DFT results

Compound & Method & Remark & Energy at the step's foot relative to the terrace [eV] \\
\hline
isolated Ru adatom at the A step of stepped Cu(111) (square microfacet) & DFT (PBEsol) & the adatom is metastable, as it's lower once it enters or rearranges the surface & -1.188 \\
single Rh adatom at a B-type step on Rh(111) with 50% Zn in the edge row, at every other site & r²SCAN+rVV10 & the adatom is metastable, as it's lower once it enters or rearranges the surface; the slab's magnetism may be an artefact; the added element's arrangement is assumed & -0.838 \\